First-principles data

formula  symmetry  case  theory  remark  result
gaseous GeF4(SMe2)  -  name: (dimethyl sulfide)tetrafluorogermanium  ωB97M-V without VV10//ωB97X-D3(BJ)  not checked against measurements  static electronic polarizability (αxx + αyy + αzz)/3 11.3 Å³
TiO2 (rutile)  -  (110) film strained 50% of the way to the lattice of MoO2, space group Imma, the ideal rutile cell's axes a ≤ b, single domain at 0 K and fixed strain  LDA  the same calculation in r2SCAN+rVV10 missed its lab check; undoped rutile TiO2 comes out much too soft  min. principal dielectric constant (static) 89.5; intermediate principal value of the static permittivity tensor 91.9; largest principal static dielectric constant 171
anatase TiO2 with 2 Sc for Ti and 1 O vacancy in 24 formula units  -  lowest arrangement found, stress-free, space group Pmm2  DD-PBE0 on r2SCAN+rVV10 geometries  not checked against measurements  calculated E_gap 3.7 eV
CH3C(O)OOH + GeH(GeH3)(SiH3)2 reaction yielding CH3COOH + GeH(GeH3)(SiH3)(OSiH3) in water  -  undissociated solutes at 1 mol L⁻¹ in pure water, no explicit solvent molecules  ωB97M-V/C-PCM//B3LYP-D4  checked against only a few measurements  G(products) − G(reactants) at 25 °C -411.4 kJ mol⁻¹
amorphous oxide with a metal composition of In:Ga:Zn = 5:1:6  -  O atom (bonded to 1 In and 3 Zn at 1.95 to 2.19 Å), melt-quench model no. 4, without defects  HSE06 on r2SCAN geometries  such values missed their lab check; a learned potential made the glass  ¹⁷O C_Q -1.86 MHz
wurtzite AlN  P63mc  vacancy–Ga defect pair (VAl–GaAl), lowest-energy structure on the migration pathway  r²SCAN  a rival form or path lies close; not checked against measurements  relaxation volume at charge -3, Fermi level at the top of the valence band 8.6 Å³; charge-state -3 relaxation volume, Fermi level pinned to the conduction band edge -11.6 Å³
amorphous SiOC (9 at.% C, no H, modeled as Si42C10O64)  -  reaction Si-O + H2 → Si-H + H-O of one molecule with one Si-O bond, for one 1.7 Å Si–O bond selected for low transition-state energy, attacked Si coordinated by 3 O and 1 C, leaving O by 2 Si, Si–O–Si angle 125°  rev-vdW-DF2 on r2SCAN+rVV10 geometries  not checked against measurements; the glass is a bond-switching model  relative energy ΔE of the reactant complex (free gas + empty glass = 0) -0.14 eV
polar orthorhombic (Pca21) HfO2 with Ce on 6.25% of the cation sites  -  fully relaxed, one Hf30Ce2O64 special quasirandom structure (SQS), single-domain, x_1 along the long axis and x_3 along P, with P referenced to fluorite  HSE06  not checked against measurements  piezoelectric charge constant d33 -1.8 pm/V; piezoelectric charge constant d31 -3.9 pm/V; piezoelectric charge constant d32 -1.5 pm/V; piezoelectric charge constant d15 -3.4 pm/V; piezoelectric charge constant d24 5.6 pm/V; piezoelectric strain coefficient d33,f of a laterally clamped film, along c -3.36 pm/V
scission of surface-bound RuCl2(CO)2 into surface-bound RuCl2(CO) and CO on Ru(0001) predosed with N to 5.9 atoms/nm²  -  in-plane cell area 1.02 nm²  r2SCAN+rVV10//rev-vdW-DF2  the same calculation in rev-vdW-DF2 missed its lab check on clean surfaces' barriers; the layer rearranges into a higher form than its reference, and a lower one may exist; the barrier may be too high, as the path starts above the reactants' lowest state; the saddle has no imaginary mode on a rigid slab  transition-state energy relative to the separately adsorbed products 1.36 eV
N-doped 4H-SiC (P6₃mc, 1.0×10²¹ cm⁻³, 2.08% of C sites substituted)  -  ordered array of neutral impurities on quasi-cubic (k) sites, 4 nearest-neighbor Si, pure host's r2SCAN lattice, local symmetry 3m, spin-orbit coupling neglected  r²SCAN  not checked against measurements; another form is close in energy, and other methods may prefer it  doping-induced shift of the lowest level of the split conduction band edge -0.288 eV; spectral weight of the lowest sublevel of the split CBM 29 %; shift of the second-lowest split CBM level upon doping -0.009 eV; fraction of conduction-band-edge spectral weight in the second lowest of the split levels 66 %
4H-SiC  P63mc  C–C defect pair (C_i–C_Si), 4H polytype, charge +2, on the Si site with 4 C at 1.88 to 1.89 Å, atom: Si with 4 C at 1.87 to 2.03 Å, 3.1 Å from the defect  HSE06 ΔSCF on r2SCAN geometries  such values missed their lab check; the frozen core may make Si's shifts 10 to 20% too large  ΔEB(Si 2p) relative to the same site in the perfect lattice 1.06 eV; Si 2p core-level binding energy shift relative to the average over Si sites in the perfect crystal 1.04 eV
amorphous oxide with a metal composition of In:Ga:Zn = 1:3:2  -  In atom (with a share of the trapped electrons; neighbours O at 2.07, 2.11, 2.14 and 2.50 Å; nearest metal Ga at 2.78 Å; 1.57 Å from the defect) at an O vacancy (charge 0; the missing O was bonded to 2 In and 1 Ga; nearest metals In at 1.6 Å, Ga at 1.9 Å, In at 2.0 Å, Ga at 3.2 Å and Ga at 3.2 Å)  r²SCAN  a learned potential made the glass  change in s-orbital occupation in the atomic sphere relative to the same atom in the defect-free structure 0.09
film of SiO2 on (001) Si0.75Ge0.25 fully strained to Si  -  O atom (bonded to 2 Si at 1.64 to 1.65 Å with an angle of 152°; 1.5 Å from the defect's centre; 1.0 Å into the amorphous SiO2 from the interface) at a Ge vacancy (charge 0; 0.5 Å into the Si0.75Ge0.25 from the interface) in a stack  HSE06 ΔSCF  atoms' shifts narrowly missed their lab check; one small model of the interface; the alloy is an ordered stand-in; atoms move off their sites  XPS binding-energy shift of O 1s from the same atom's defect-free value 0.22 eV
glassy InGaZnO4  -  O atom (of a hydroxyl; neighbours Ga at 1.84 Å (which has 4 O), In at 2.13 Å (5 O); H at 1.055 Å; 1.05 Å from the defect) at an O vacancy holding two H (charge +2; as one H on metal and a hydroxyl; the missing O was bonded to 3 In; nearest metals In at 2.0 Å, In at 2.1 Å, In at 2.3 Å, Zn at 3.1 Å and In at 3.2 Å)  HSE06 ΔSCF on r2SCAN geometries  a learned potential made the glass; without the cell's charged background, about 0.2 eV higher per unit of positive charge  O 1s core-level shift (CLS) from the mean O binding energy in the pristine film 1.16 eV
Cu  Fm-3m  atomic nitrogen adsorbed on the (111) surface, surface: vicinal (557) (no reconstruction), step: type A (close-packed, square microfacet), terrace width: 12.4 Å, coverage: 1 N per 7.6 Å of step, site: terrace-center hcp, coordination: 3 terrace Cu  PBEsol  not checked against measurements  ΔE vs. lowest-energy terrace site 0.11 eV
reaction of HF with Si(CH3)(NH2)2–NHSiH3 (model compound for SiCN) that cleaves the Si–N linkage in aqueous solution  -  microsolvated by 3 extra waters, 1 mol/L etchant, associative route  PBE0-D3(BJ)/SMD//B3LYP-D4  this method missed its lab check  Gibbs energy of the seventh transition state relative to the separated reactants (Si-N breaks, 25 °C) 4.7 kJ/mol; relative free energy of the product complex (PC) at 25 °C, with the sum of the isolated reactants set to zero -62.3 kJ mol⁻¹
Pca2₁ ZrO2 with 3.12% La on cation sites and 1.56% F on anion sites  -  fully relaxed, single Zr31LaO63F SQS  PBEsol  not checked against measurements  a 5.273 Å; b-axis lattice parameter 5.072 Å; c-axis length 5.095 Å
monoclinic ZrO2  -  missing Zr atom (VZr), charge -1, spin 1/2, about C1 symmetry, nucleus: Zr with 7 O at 2.03 to 2.29 Å, 3.13 Å from the atom with the most spin  PBEsol on HSE06 geometries  the state is in doubt  quadrupole interaction constant eQV_zz/h for zirconium-91 20.5 MHz; net spin within the atom's Voronoi cell 0.003 electrons
O_i defect in amorphous In-Ga-Zn oxide, cation ratio In:Ga:Zn = 2:1:2  -  site with a peroxide local minimum at q = 0, O–cation distances 1.94 Å (Zn) and 1.95 Å (Zn) at one end, 1.90 Å (Ga) and 2.10 Å (Zn) at the other, EF = E_VBM + Eg, w.r.t. ½O2  DD-PBE0  a learned potential made the glass; not checked against measurements, and a related check on crystals missed; one site in one model  energy of formation for charge state 0 0.74 eV; energy of formation for charge state -2 -1.31 eV
Si-I  -  substitutional Co impurity (CoSi), charge state -1, free-carrier scattering neglected  r2SCAN + T-matrix and Boltzmann transport  this method missed its lab check on dopants that give free carriers; rough, as its electronic state depends on the k-points; its structure depends on the supercell's size  kL (300 K, defect conc. 1e17 cm⁻³) 163 W m⁻¹ K⁻¹; 300 K lattice thermal conductivity at a defect density of 1E18 cm-3 154 W m⁻¹ K⁻¹; lattice thermal conductivity κl (300 K, 1e19 defects/cm³) 118 W m⁻¹ K⁻¹; lattice contribution to the thermal conductivity at 300 K with 1 × 10²⁰ defects per cm³ 55.9 W m⁻¹ K⁻¹
NiAl  Pm-3m  W impurity, rich limits from the elemental reference phases or the onset of spontaneous vacancy formation, neglecting secondary compound phases  RPBE on r2SCAN geometries  the same calculation in r2SCAN missed its lab check; this route is in doubt  activation energy for Ni-vacancy-mediated diffusion at equilibrium under Ni-rich conditions, referenced to the most stable site 4.98 eV; Q (V_Ni mechanism, equilibrium, Al-rich, from the most stable site) 2.43 eV
cubic SiC (3C, F-43m) doped with 4.5×10²⁰ cm⁻³ B (0.926% of the C sites)  -  neutral dopants arranged periodically, fixed undoped r2SCAN cell, without spin-orbit interaction  TASK on r2SCAN geometries  not checked against measurements; its carriers are neither clearly free nor bound; the valence band edge is ill-defined  doping-induced shift of the lowest level of the split valence band edge (minority spin) -0.129 eV; spectral weight of the lowest VBM-derived level (minority spin) 50 %; energy shift on doping of the second-lowest component of the split valence band maximum in the minority-spin channel 0.246 eV; spectral weight of the second-lowest-energy component of the split valence band maximum in the minority-spin channel 48 %
La-doped wurtzite Ga0.75Sc0.25N with La on 8.33% of cation sites  -  zero stress, single Ga32Sc12La4N48 SQS, lowest-energy unconstrained switching path found, 48 f.u. reversed  r²SCAN  not checked against measurements  polarisation switching barrier 69.4 meV per formula unit
gas-phase dissociation TeH(SiMe3)⁺ → Te(SiMe3) + H⁺  -  -  ωB97M-V//ωB97X-D3(BJ)  not checked against measurements  E_diss at 0 K 8.26 eV